[DFT (r2SCAN)] a-InGaO (In:Ga = 2:1), O atom (bonded to 2 In and 1 Ga; 3.08 Å from the defect) at an O vacancy (charge +2; the missing O was bonded to 2 In and 1 Ga; nearest metals Ga at 2.6 Å, In at 2.6 Å, In at 2.8 Å, In at 3.2 Å and In at 3.4 Å) (remark: not checked against measurements; a learned potential made the glass; includes a lasting rearrangement of the glass; without the cell's charged background, about 0.2 eV higher per unit of positive charge; with the core hole its sign may differ): O 1s binding energy shift in the initial-state approximation, relative to the O mean in the pristine film = 0.01 eV, ΔE_B(O 1s, initial state) with respect to the same site in the defect-free cell = 0.36 eV